{"formula": "beta-HgS", "sg": "F-43m", "expt.": "HgS (cinnabar, P3121): longitudinal speed of sound 2.4 km/s, transverse speed of sound 1.27 km/s; HgS (phase not stated): Debye temperature 152 K (calorimetric, extrapolated to 0 K)", "xc": "PBEsol", "polycrystalline P-wave velocity [km s⁻¹]": 3.279, "speed of sound (shear waves, polycrystal) [km s⁻¹]": 1.447, "Debye temperature derived from elastic moduli [K]": 165.2}
{"formula": "ordered Na₀.₅Li₀.₅TaO₃", "sg": "R32", "xc": "r2SCAN", "volume [A^3/atom]": 11.3}
{"formula": "Pt₇Li", "sg": "Fm3̄m", "case": "nickel on the platinum site (next to 2 Li and 10 Pt), 1 out of 28", "xc": "LDA", "DOS within ~0.4 eV of EF [states/eV per atom]": 1.056}
{"formula": "KLaTi2O6", "sg": "I-42m", "case": "(100) surface, 8.2 Å film", "xc": "LDA", "remark": "doubtful: it includes the strain energy of another functional's geometry", "surface energy [J m⁻²]": 1.26}
{"formula": "Ru₂YP₂", "sg": "I4/mmm", "case": "(100) surface plane, 8.0-Å-thick slab", "xc": "AM05", "theoretical Eg [eV]": 0.00}
{"formula": "NbWSe4", "sg": "P-6m2", "case": "Ga substituting for W, 1 in 4", "xc": "PBE+D3(BJ)", "unit-cell parameter a [Å]": 3.403, "cell parameter along the c axis [Å]": 12.53, "mean distance between the dopant and its 6 nearest neighbours [Å]": 2.611, "relative change in volume per atom [%]": 2.345}
{"formula": "alpha-PbO2-type GeO2", "sg": "Pbcn", "case": "(100) surface, 6.5 Å film", "xc": "PBEsol", "valence band maximum below the vacuum level [eV]": 8.44}
{"formula": "In2CS", "sg": "R3m", "case": "(11-20) surface, 5.7 Å film", "xc": "PET-MAD-S 1.6 (machine-learned potential)", "surface energy [J m⁻²]": 0.96}
{"formula": "MnFePtNi", "sg": "P4mm", "xc": "rev-vdW-DF2", "remark": "doubtful: it includes the strain energy of another functional's geometry", "formation energy per atom [eV atom⁻¹]": -0.07}
{"formula": "TiPtSe2Te2", "sg": "Pm", "case": "P substituting for Se (next to 1 Pt and 2 Ti), 1 in 8", "xc": "r²SCAN+rVV10", "remark": "doubtful: it includes the strain energy of another functional's geometry", "substitution energy [eV]": 1.21}
{"formula": "YKOS", "sg": "Pmm2", "case": "neutral yttrium-on-potassium antisite defect, 32-atom host supercell, chemical potentials taken from the elemental phases", "xc": "PBEsol", "formation enthalpy [eV]": -0.33}
{"formula": "BiSnCuAu", "sg": "P3m1", "case": "(112̄0) surface plane, 6.7-Å-thick slab", "xc": "PBE", "DOS within ~0.2 eV of EF [states/eV per atom]": 0.521}
{"formula": "ScSbSe₂Te", "sg": "R3m", "case": "atomically thin sheet, 2-layer slab", "xc": "PBE", "remark": "doubtful: the gap is so narrow that the bands may be crossed or inverted", "theoretical minimum vertical band gap [eV]": 0.064}
{"formula": "anti-rutile dititanium nitride", "case": "(100) surface plane, 9.9-Å-thick slab", "xc": "PBE", "DOS within ~0.2 eV of EF [states/eV per atom]": 1.065}
{"formula": "BiAsSb₂Se₃Te₃", "sg": "Pm", "xc": "PBEsol+D3(BJ)", "remark": "doubtful: it includes the strain energy of another functional's geometry", "formation energy referenced to the Cm phases of Bi₂Sb₂Se₃Te₃ and As₂Sb₂Se₃Te₃ [meV per atom]": 9.509}
{"formula": "ordered AlP₀.₄As₀.₆", "sg": "R3m", "case": "neutral vacant arsenic site (site 3 of 3), 40-atom host supercell, chemical potentials taken from the elemental phases", "xc": "SevenNet-l3i5 (machine-learned potential)", "formation enthalpy [eV]": 3.66}